First-principles data

InGaZnO4 quenched into the amorphous state at 3 K ps⁻¹, Zn atom (bonded to 4 O; 3.98 Å from the defect) at interstitial H (charge +1; as a hydroxyl; nearest metals In at 2.3 Å, Zn at 2.4 Å, Zn at 2.4 Å, Ga at 2.7 Å and In at 2.8 Å) / LAK on r²SCAN geometries (remark: such values missed their lab check; a learned potential made the glass; includes a lasting rearrangement of the glass) / quadrupole coupling C_Q of ⁶⁷Zn: 13.4 MHz